First-principles data

Formula & Space group & Case & Method & Remark & Result \\
\hline
PtAl & P2$_{1}$3, #198 & unsupported nanowire of diameter 0.95 nm with its axis along [110], made, Al$_{17}$Pt$_{17}$ per period, 34 atoms in total & PBEsol on rescaled r2SCAN geometries & partly reconstructed from the ideal cut & Fermi-level DOS per atom 0.251 states/(eV atom) \\
[Au(NH$_{3}$)$_{4}$]³⁺ in aqueous solution & - & singlet square-planar complex & B3LYP-D4/C-PCM with no outer waters & - & bond distance d(N–H) for the H with the most positive atomic charge 1.029 Å; vibrational zero-point energy 418.5 kJ/mol; harmonic Au–ligand symmetric stretching frequency 542 cm⁻¹; coordination number of gold 4 \\
wurtzite Al$_{0.67}$Sc$_{0.33}$N(0001) capacitor with short-circuited Pt(111) electrodes & - & 8 cation planes thick, ordered alloy with zigzag chains of the rarer cation, fcc Pt strained to fit the film, single domain, with 1 N added for each outermost cation at its top interface, at the top electrode & RPBE on r2SCAN+rVV10 geometries & the same calculation in r2SCAN+rVV10 missed its lab check; an interface reacted; includes any change in the interface's bonding & change in electron Schottky barrier height on polarization reversal (P away from minus toward the electrode) 0.49 eV \\
amorphous In-Ga-Zn oxide (In:Ga:Zn = 1:1:2) & - & O atom (neighbours Ga at 1.84 Å (which has 4 O), Zn at 2.01 Å (3 O), Zn at 2.10 Å (4 O), In at 2.21 Å (6 O); 3.74 Å from the defect) at an O vacancy (charge +2; the missing O was bonded to 3 In and 1 Zn; nearest metals In at 2.1 Å, In at 2.2 Å, Zn at 2.4 Å, In at 2.8 Å and Zn at 3.5 Å) & LAK ΔSCF on r2SCAN geometries & not checked against measurements; a learned potential made the glass; includes a lasting rearrangement of the glass; without the cell's charged background, about 0.2 eV higher per unit of positive charge & E$_{B}$(O 1s) − ⟨E$_{B}$(O 1s, defect-free film)⟩ -0.04 eV \\
fluorinated β-Ga2O3(010), with 11.6 F per nm² & - & ligand transfer F* + NbCl5 → Cl* + NbFCl4, which hands Cl to a top Ga atom (originally bonded to 3 F and 2 O), 1.37 nm² cell & HSE06-D3(BJ)//r2SCAN+rVV10 & not checked against measurements; the surface is metastable, as it has a lower form & E$_{ads}$ of the reactant prior to reaction (more negative = stronger binding) -1.97 eV; energy of the adsorbed products relative to the separated reactants, before desorption -1.53 eV \\
Rh(111) (clean surface) & - & N atom (in C6H18N3Sn; bonded to 2 C and Sn) of reacted Sn(NMe2)4 (split into C6H18N3Sn (on Rh) and C2H6N (on Rh)), coverage = 1.01/nm2 & PBEsol ΔSCF on r2SCAN+rVV10 geometries & not checked against measurements; other products may be lower; the hole is probably overscreened in this small cell; a charge-transfer final state, so the main line may lie higher & vacuum-referenced N 1s binding-energy shift (using the adsorbate-free surface work function) relative to N bonded to 2 C and Sn in gaseous Sn(NMe2)4 -0.17 eV \\
complexation of [PtCl2(OH)2(H2O)2] by Cl⁻ in water that consumes H⁺ and yields [PtCl3(OH)(H2O)2] plus H2O & - & - & ωB97M-V/C-PCM//B3LYP-D4 with no outer waters and a literature proton hydration energy & not checked against measurements, and ωB97M-V/SMD's mean absolute error on binding constants is 8.1 log units & logarithm of the equilibrium constant (log_10 K) at 25 °C 6.1 \\
LuMo$_{6}$S$_{8}$ & R-3, #148 & cell and coordinates from the r²SCAN meta-GGA & LAK + Boltzmann transport with a constant mean free path & the same calculation in r2SCAN missed its lab check; so anisotropic that a polycrystal's value can lie far from the mean & effective carrier density derived from the magnitude of the averaged Hall coefficient at 295 K 0.385 ×10²² cm⁻³; Hall mobility per nm of mean free path at 295 K 3.40 cm²/(V s) \\
amorphous mixed oxide of indium, gallium and zinc in the atomic proportions 3:1:2 & - & O atom (neighbours In at 2.05 Å (which has 5 O), In at 2.08 Å (5 O), In at 2.20 Å (6 O); 2.98 Å from the defect) at an O vacancy (charge +2; the missing O was bonded to 1 In, 1 Ga and 2 Zn; nearest metals Zn at 2.0 Å, Zn at 2.3 Å, In at 2.6 Å, Ga at 2.6 Å and In at 3.3 Å), broadened by 1 eV, energy scale aligned to the experimental peak of ZnO & r2SCAN with a full core hole & not checked against measurements; a learned potential made the glass & O K-edge σ$_{abs}$ at peak 1 of 5 0.78 Mb; σ$_{peak}$ (O K-edge, 2nd of 5 peaks) 0.80 Mb; peak absorption cross section σ$_{peak}$ at the oxygen K edge (3rd peak out of 5) 0.60 Mb; O K-edge absorption cross section at the 4th of 5 peaks 0.60 Mb; O K-edge absorption cross section at the 5th of 5 peaks 0.41 Mb \\
gas-phase reaction SbH$_{2}$Cl⁻ → SbH$_{2}$⁻ + Cl & - & - & ωB97M-V//ωB97X-D3(BJ) & not checked against measurements & D(0 K) 2.84 eV \\
InGaZnO$_{4}$ & P2/m, #10 & Ga$_{\mathrm{Zn}}$, net charge +1, row-wise ordering of Ga and Zn atoms & r²SCAN & - & Q_In (Bader, single atom at r = 3.5 Å from the defect centre) 1.94 e \\
IrAl & Pm-3m & randomly placed Ir atoms on Al sites, 11.8 per 100 lattice sites, or 24% of the Al sites & GGA-PBEsol & a cell changed shape, which a film might not allow & shortest Al–Al distance 2.68 Å; minimum Al–Ir nearest-neighbor distance 2.47 Å; shortest Ir–Ir distance 2.51 Å \\
clean monoclinic ZrO$_{2}$(-111) & - & reaction HfCl3* → HfCl2* + Cl* (further dissociation; following HfCl4 → HfCl3* + Cl*; the grafted Hf is bonded to two O of the surface), lateral cell area of 1.33 nm² & RPBE//r2SCAN+rVV10 & not checked against measurements & reaction energy (ΔE$_{rxn}$) 0.74 eV; ΔE to the best-site product found 0.62 eV \\
amorphous mixed oxide of indium, gallium and zinc in the atomic proportions 1:3:2 & - & Zn atom (bonded to 5 O at 1.95 to 2.16 Å), defect-free quenched configuration #1 & r2SCAN with semicore states & such values missed their lab check; a learned potential made the glass & electric quadrupole interaction constant C_Q(⁶⁷Zn) -14.1 MHz \\
substitutional S at the Ru site 0.2 Å below the Ru/Si-terminated (110) surface of CsCl-type RuSi & - & S does not stay on-site when relaxed & rev-vdW-DF2 & - & signed vertical distance of S above the clean slab's top atoms 1.43 Å; deviation of the sulfur atom from the regular lattice position 2.23 Å; d$_{min}$(S–Si) 2.10 Å; d$_{min}$(S–Ru) 2.38 Å; Bader charge on S -0.90 e; largest atomic displacement in the host lattice 0.22 Å \\
atomic H adsorbed on bare monoclinic WO3(001) & - & coverage 0.92 per nm² & r2SCAN+rVV10 & not checked against measurements; the gap nearly closes, so it's sensitive to the cell and method & adsorption energy, defined as E(adsorbate/surface) − E(surface) − E(free adsorbate) -2.82 eV; adsorption energy using one-half the total energy of free H$_{2}$ as the zero -0.48 eV \\
gas-phase negative ion formation via e⁻ + SeO$_{2}$(OH) → SeO(OH) + O⁻ & - & - & B2GP-PLYP-D3(BJ)//ωB97X-D3(BJ) & not checked against measurements & thermodynamic threshold (T = 0 K) 1.06 eV \\
the 180° domain wall on (11-20) in wurtzite MgSe & - & the armchair inversion boundary, at -3% biaxial strain across the polar axis & HSE06 on r2SCAN+rVV10 geometries & not checked against measurements; small changes of the gap are unreliable & theoretical bandgap energy (of a single domain, on the supercell's k-mesh) 3.65 eV; theoretical bandgap energy (with the walls, on the supercell's k-mesh) 3.73 eV; valence band maximum relative to that of a single domain -0.02 eV; ΔE$_{CBM}$ (vs. single domain) 0.05 eV \\
electron-attachment-induced NH$_{2}$ loss from gas-phase WF$_{4}$(NH$_{2}$) giving WF$_{4}$⁻ & - & - & B2GP-PLYP-D3(BJ)//ωB97X-D3(BJ) & not checked against measurements & thermodynamic threshold (T = 0 K) 1.66 eV \\
amorphous Si3N4 with 4.3 NH2 and 4.3 NH per nm² & - & N atom (bonded to 2 C and Zr; one of 3 alike) of intact adsorbed Zr(NMe2)4, coverage 0.86 per nm² & r2SCAN ΔSCF on r2SCAN+rVV10 geometries & its lab check passed, but had no case like this; one small patch, and a learned potential made the glass; the surface is metastable, as it has a lower form; partly dissociated, with a bond stretched by over 18%; a bond of the surface opens & binding energy E$_{b}$ of the nitrogen 1s level with respect to the vacuum level of the surface without adsorbates (calibrated to one measured line) 402.21 eV; N 1s binding energy shift relative to the substrate peak 1.19 eV; ΔBE_initial(N 1s) vs. substrate peak 0.98 eV; relaxation contribution to the N 1s chemical shift with respect to the substrate peak 0.21 eV \\
amorphous mixed oxide of indium, gallium and zinc in the atomic proportions 4:1:1 & - & defect-free quenched configuration #1 & LAK ΔSCF on r2SCAN geometries & such values missed their lab check; a learned potential made the glass & shift in the average binding-energy separation (O 1s minus In 3d) with respect to crystalline In$_{2}$O$_{3}$ 0.00 eV; shift in mean XPS binding energy difference (O 1s − Ga 2p), referenced to crystalline β-phase Ga$_{2}$O$_{3}$ -0.45 eV; shift in the average binding-energy separation (O 1s minus Zn 2p) with respect to crystalline ZnO -0.49 eV \\
In–La pair (neutral atoms, isolated) & - & lowest potential curve found, separated-atom asymptote set to zero & scalar-relativistic MP2 & not checked against measurements & pair interaction energy at an interatomic distance of 1.6 Å 29.63 eV; pair interaction energy at an interatomic distance of 1.8 Å 13.76 eV; pair interaction energy at an interatomic distance of 2 Å 5.810 eV; pair interaction energy at an interatomic distance of 2.2 Å 1.872 eV; pair interaction energy at an interatomic distance of 2.4 Å 0.040 eV; pair interaction energy at an interatomic distance of 2.6 Å -0.899 eV \\
amorphous SiO$_{2}$ with 4.1×10¹⁴ OH/cm² & - & reaction [C4H11O2Si]* + Mo(CO)6 → [C4H11O2Si]Mo(CO)5* + CO at a full inhibitor layer of butyltrihydroxysilane (bound by Si(nBu)(OH)3 + H* → SiC4H11O2* + H2O; 2.8 per nm²), less one molecule per cell,, slab cell with a surface area of 1.45 nm² & r2SCAN+rVV10 & one patch of a glass that a learned potential made; the slab has a lower form & net Bader charge of the reacting O atom at the TS -1.49 e; net Bader charge of the reacting Mo atom at the TS 1.45 e; net Bader charge of the reacting C atom at the TS 1.16 e \\
the gas-phase reaction ScCp2(NEtMe) → ScCp2 + NEtMe & - & - & a collision-limit estimate on CCSD(T)//PBE0-D3(BJ) & not checked against measurements & upper limit of log10 k∞ (k∞ in s⁻¹) at 200 °C -15.8; upper limit of log10 k∞ (k∞ in s⁻¹) at 300 °C -9.5; upper limit of log10 k∞ (k∞ in s⁻¹) at 400 °C -5.0 \\
HfO$_{2}$:Ba (Pca2₁, 3.12% cation-site substitution, 1.56% of O sites vacant for charge balance) & - & (111) film biaxially strained by 0%, one Hf$_{31}$BaO$_{63}$ SQS, P reversal in 32 f.u., lowest path found, path unconstrained & HSE06 on r2SCAN+rVV10 geometries & not checked against measurements & transition-state energy for polarization switching, relative to the initial polar state 48.1 meV per formula unit \\
gas-phase electron-impact dissociative ionization BF$_{2}$(NH$_{2}$) + e⁻ → F⁺ + BF(NH$_{2}$) + 2e⁻ & - & - & r2SCAN-D4//ωB97X-D3(BJ) & not checked against measurements & thermodynamic threshold (T = 0 K) 24.64 eV \\
AlN & P6$_{3}$mc, #186 & ordered alloy with indium at a site fraction x = 1/8 on the aluminum sublattice, WZ structure, P3m1 Al$_{7}$InN$_{8}$ cell, charge state q = 0, (10-10)[-12-10] shear loading, other σ$_{ij}$ = 0 & r²SCAN & - & d(Al–N) of the most stretched bond at shear strain γ = 17.5% 1.985 Å; d(Al–N) of the most stretched bond at shear strain γ = 21% 2.001 Å; d(Al–N) of the most stretched bond at shear strain γ = 22.3% 2.008 Å; d(Al–N) of the most stretched bond at shear strain γ = 24.5% 2.022 Å; d(Al–N) of the most stretched bond at shear strain γ = 28% 2.051 Å \\
H loss from adsorbed CH$_{3}$CH to give CH$_{2}$CH* and H* on β-Mo$_{2}$N(001) with Mo/N termination & - & - & rev-vdW-DF2 & this method missed its lab check & activation energy (E$_{a}$) relative to the adsorbed reactant state 0.43 eV \\
first activated complex formed when an aqueous HF$_{2}$⁻ ion breaks the silicon–nitrogen bond of the SiCN model compound Si(CH$_{3}$)(NH$_{2}$)$_{2}$-NHSiH$_{3}$ & - & 3 further explicit waters, etchant at 1 mol/L, associative path; at this point: Si-F forms & B3LYP-D4/C-PCM & - & Si–N distance to the leaving group 1.717 Å; imaginary frequency magnitude 92 cm⁻¹; length of the forming Si–F bond 2.310 Å; attack angle relative to the bond to the leaving group 79 ° \\
an extra Ru atom in amorphous Ta50N32O18 & - & relaxed from the largest voids, mean over sites & r²SCAN & a learned potential made the glass & q$_{Bader}$(Ru) at the lowest-barrier saddle point -0.40 e; Bader volume of Ru at the saddle point of the lowest-barrier hop 18.8 Å3; μ(Ru) at the saddle point, lowest-barrier hop 0.0 Bohr magnetons; distance from Ru to its nearest atom at the easiest hop's saddle 2.11 Å \\
solution-phase reaction HOCl + GeH$_{2}$(GeH$_{3}$)$_{2}$ → HCl + GeH(OH)(GeH$_{3}$)$_{2}$ (solvent: water) & - & undissociated solutes at 1 mol L⁻¹ in pure water, no explicit solvent molecules & PBE0-D3(BJ)/SMD//B3LYP-D4 & checked against only a few measurements & G(products) − G(reactants) at 25 °C -263.2 kJ/mol \\
Co–Os pair (neutral atoms, isolated) & - & head-on approach along the lowest potential curve found, at the stated c.m. energy & scalar-relativistic ωB97M-V & not checked against measurements; lacks spin-orbit coupling, which matters here & internuclear separation at closest approach for E = 1 eV 1.783 Å; internuclear separation at closest approach for E = 3 eV 1.679 Å; internuclear separation at closest approach for E = 10 eV 1.486 Å; internuclear separation at closest approach for E = 30 eV 1.283 Å; internuclear separation at closest approach for E = 100 eV 1.059 Å \\